First-principles data

[DFT (PBEsol)] single Ir adatom at a type-A step edge (square microfacet) of Rh(111) (remark: the same calculation in r2SCAN+rVV10 missed its lab check on metal adatoms; the adatom is metastable, as it's lower once it enters or rearranges the surface): adatom binding energy at the foot of the step, relative to the free atom (negative if bound) = -7.468 eV
[RPBE] single Cu adatom at a close-packed Cu(100) step with Al occupying half of the edge sites in alternation (remark: the same calculation in r2SCAN+rVV10 missed its lab check on metal adatoms; the added element's arrangement is assumed): adatom binding energy at the foot of the step, relative to the free atom (negative if bound) = -2.815 eV
[r2SCAN+rVV10] Ru adatom on Ru(0001) at a B step with a triangular microfacet and Ti at every third edge site (remark: this method missed its lab check on metal adatoms; the adatom is metastable, as it's lower once it enters or rearranges the surface; the program warned about an electronic state; functionals disagree on its spin; the slab's magnetism may be an artefact; the added element's arrangement is assumed): adatom binding energy at the foot of the step, relative to the free atom (negative if bound) = -5.885 eV
[r2SCAN+rVV10] one adsorbed Ir atom at an A-type step (square microfacet) of Ir(111) with an alternating Ir–Ta step edge (remark: this method missed its lab check on metal adatoms; the added element's arrangement is assumed): adatom binding energy at the foot of the step, relative to the free atom (negative if bound) = -7.447 eV
[RPBE] a single Mo adatom at a close-packed step, with Bi in every second site of its edge, of Mo(110) (remark: the same calculation in r2SCAN+rVV10 missed its lab check on metal adatoms; the adatom is metastable, as it's lower once it enters or rearranges the surface; the added element's arrangement is assumed): adatom binding energy at the foot of the step, relative to the free atom (negative if bound) = -4.798 eV
[RPBE] a single Al adatom at an A step (with a square microfacet) of Pt(111) (remark: the same calculation in r2SCAN+rVV10 missed its lab check on metal adatoms): adatom binding energy at the foot of the step, relative to the free atom (negative if bound) = -5.427 eV
[DFT (PBEsol)] Al monomer at a step with a close-packed edge row on Al(100) (remark: the same calculation in r2SCAN+rVV10 missed its lab check on metal adatoms): adatom binding energy at the foot of the step, relative to the free atom (negative if bound) = -3.533 eV
[DFT (PBEsol)] W monomer at a step with a close-packed edge row on W(110) (remark: the same calculation in r2SCAN+rVV10 missed its lab check on metal adatoms): adatom binding energy at the foot of the step, relative to the free atom (negative if bound) = -8.361 eV
[RPBE] a single Ta adatom at an A step (with a square microfacet) of Co(0001) (remark: the same calculation in r2SCAN+rVV10 missed its lab check on metal adatoms): adatom binding energy at the foot of the step, relative to the free atom (negative if bound) = -6.847 eV
[DFT (PBEsol)] lone Os adatom at an A-type step edge on the Os(0001) surface (remark: the same calculation in r2SCAN+rVV10 missed its lab check on metal adatoms): adatom binding energy at the foot of the step, relative to the free atom (negative if bound) = -9.072 eV